Calculated properties

[DFT-PBEsol] Ta3VC4 (space group Pm-3m): bulk modulus B0 = 337 GPa
[DFT-r2SCAN] Y2ZrN3 (space group C2/m): bulk modulus B0 = 200 GPa
[r2SCAN+rVV10] Ga₂SbAs (space group I4̄2d): bulk modulus B0 = 64 GPa
[DFT-r2SCAN] L21 MgNi₂Sn: bulk modulus B0 = 129 GPa
[DFT-r2SCAN] Hf2Zr2Ti (space group Cmcm): bulk modulus B0 = 99 GPa
[DFT-r2SCAN] base-centered orthorhombic (BCO) TiNi: bulk modulus B0 = 168 GPa; vs measured: TiNi (B2, Pm-3m): bulk modulus = 140 GPa
[DFT-r2SCAN] YTaN₂ (space group Pnma): bulk modulus B0 = 231 GPa
[DFT-r2SCAN] MgIn₂GeN₄ (space group I4̄2m): bulk modulus B0 = 149 GPa
[r2SCAN+rVV10] K₃HSe₂O₈ (space group C2/c): bulk modulus B0 = 31 GPa
[DFT-r2SCAN] CdGeN2 (space group Pna21): bulk modulus B0 = 163 GPa
[r2SCAN+rVV10] La3MgBi5 (space group P63/mcm): bulk modulus B0 = 56 GPa
[DFT-r2SCAN] SrAuIn₄ (space group Cmcm): bulk modulus B0 = 52 GPa
[DFT-r2SCAN] CaGa₂Sb₂O₇ (space group R32): bulk modulus B0 = 61 GPa
[DFT-r2SCAN] Y₂N (space group R3̄m): bulk modulus B0 = 80 GPa
[DFT-r2SCAN] SrZnO₂ (space group P3₁21): bulk modulus B0 = 102 GPa
[DFT-r2SCAN] Sc₄C₂S (space group R3̄m): bulk modulus B0 = 98 GPa
[DFT-r2SCAN] Cu₂InGaTe₄ (space group I4̄): bulk modulus B0 = 52 GPa
[DFT-r2SCAN] L12 YAl₃: bulk modulus B0 = 82 GPa
[DFT-r2SCAN] Ba₂InNbO₆ (space group Fm3̄m): bulk modulus B0 = 157 GPa
[DFT-r2SCAN] La₃Pb (space group Pm3̄m): bulk modulus B0 = 40 GPa
[DFT-r2SCAN] Zr₄N₃ (space group C2/m): bulk modulus B0 = 210 GPa
[DFT-r2SCAN] MgNi₂P (space group Pnma): bulk modulus B0 = 149 GPa
[DFT-r2SCAN] CaLaGa₃ (space group Cmcm): bulk modulus B0 = 57 GPa
[DFT-r2SCAN] LiPd₄Zn₈ (space group I4/mmm): bulk modulus B0 = 90 GPa